RPBE run on diffusion of the Ni vacancy along the coincidence interface of NiAl(110) with O-terminated α-quartz SiO2(0001), surface cell ratio 15:8, misorientation 30°, ε1 = 2.9% and ε2 = 0.8% in SiO₂ (remark: the same calculation in r2SCAN missed its lab check; an idealized interface) finished: migration barrier (along [001]) = 1.44 eV, migration barrier (along [1-10]) = 1.97 eV, migration barrier in the easiest direction minus the bulk's = -0.94 eV, migration barrier in the easiest direction minus the bulk's, plus the segregation energy = -1.99 eV
r2SCAN+rVV10 run on a shorted capacitor of monoclinic (P21/c) ZrO2 (001) between Ni(001) electrodes, 8 cation planes thick, clamped to the polar phase's lattice, twofold axis a along the polar phase's long axis, fcc Ni strained to fit the film, abrupt single-domain model (remark: not checked against measurements) finished: lower principal strain of the electrode to fit the film (positive if tensile) = -2.8 %, higher principal strain of the electrode to fit the film (positive if tensile) = 1.3 %
LAK on r2SCAN geometries run on amorphous In-Ga oxide (In:Ga = 3:1), O atom (neighbours Ga at 1.96 Å (which has 5 O), In at 2.22 Å (4 O), In at 2.25 Å (6 O), In at 2.27 Å (5 O); 2.55 Å from the defect) at an O vacancy holding one H (charge -1; as H on metal; the missing O was bonded to 3 In and 1 Ga; nearest metals In at 2.1 Å, In at 2.2 Å, Ga at 2.5 Å, In at 2.7 Å and In at 3.6 Å) (remark: such values missed their lab check; a learned potential made the glass; it may ionize in a larger cell; metals trap two of the electrons, and in HSE06 such forms are almost never as stable as charge +1) finished: quadrupole coupling C_Q of ¹⁷O = -1.59 MHz, field-gradient asymmetry η = 0.72
B3LYP-D4/C-PCM run on second intermediate in the aqueous cleavage of the Si-H bond of SiH(GeH3)(OH)-H (a cluster model of SiGe) by F⁻, 3 further explicit waters, etchant at 1 mol/L, associative path; at this point: with the bond broken and a new group on the center finished: Si-H distance (bond to the leaving group) = 4.932 Å, Si-F distance (new bond) = 1.637 Å, angle between the new bond and the bond to the leaving group = 127 degrees
RPBE//r2SCAN+rVV10 run on H-covered Ge(111) with one adatom bound to each topmost Ge, etch step (*Ge)GeH(OH)2 + HCl(g) → *GeH + GeHCl(OH)2(g) (HCl breaking the last Ge-Ge back bond), simulation cell of 1.25 nm² (remark: not checked against measurements) finished: adsorption energy before reaction (negative if bound) = -0.08 eV, reaction energy (from the separated reactants to the separated products) = -0.44 eV, reaction energy (from the separated reactants to the adsorbed products, before desorption) = -0.29 eV, desorption energy of the gaseous product = -0.15 eV
RPBE at r2SCAN's lattice run on zinc-blende GaAs (No. 216), Sn–C complex (Sn_Ga–C_As), C3v-symmetric defect, net charge 0 finished: mean distance from C to 3 Ga neighbours (for the defect's C, 64-site cell, one k-point) = 2.057 Å
harmonic transition-state theory on r2SCAN+rVV10//rev-vdW-DF2 run on Ir(cyclo[CH₂CH₂CHCHCH₂CHCHCH])(MeCp)* ⟶ Ir(MeCp)* + cyclo[CH₂CH₂CHCHCH₂CHCHCH]* over iridium(100) (remark: the same calculation in rev-vdW-DF2 missed its lab check on barriers; close to its periodic image, so may depend on the cell's size; DFT didn't follow the whole path) finished: log10 of the backward rate constant in s⁻¹ (300 °C, per site at unit coverages) = -5.3
RPBE ΔSCF on r2SCAN+rVV10 geometries run on bare RuAl(110), surface Al atom (bonded to 6 Ru and 3 Al, and to 2 C of the adsorbate; 0.2 Å below the adsorbate-free surface's top heavy atom) beside intact adsorbed RuCp2, coverage 1.00 per nm² (remark: its lab check passed, but had no case like this; partly dissociated, with a bond stretched by over 18%; at best metastable, as a reacted form is lower) finished: core-level Al 2p3/2 binding-energy shift (relative to the substrate's own line) = 0.36 eV